When TiCl4 adsorbed on Si-terminated C54-TiSi2(111) precovered with 5.9 Cl per nm² (1.36 nm² cell) is calculated with rev-vdW-DF2 (remark: the surface itself rearranges; the layer rearranges into a higher form than its reference, and a lower one may exist), the shortest Ti-Si distance (adsorbate Ti, surface Si) is 2.47 Å, the shortest Cl-Si distance (adsorbate Cl, surface Si) is 2.19 Å, the shortest Cl-Ti distance (adsorbate Cl, surface Ti) is 2.51 Å and the longest intra-adsorbate Ti-Cl bond length is 2.67 Å.